Simulation summary

Crystal & System & Theory & Remark & Quadrupole coupling C_Q of ⁶⁷Zn [MHz] \\
\hline
a-InGaZnO4 at a low density of 4.75 g/cm³ & Zn atom (bonded to 4 O; 3.51 Å from the defect) at interstitial H (charge -1; as H on metal; nearest metals In at 1.8 Å, Ga at 2.7 Å, Zn at 2.8 Å, Ga at 3.1 Å and In at 3.3 Å) & LAK on r²SCAN geometries & such values missed their lab check; a learned potential made the glass; usually not the lowest form at this charge; the sign means little, as η is near 1 & 30.7 \\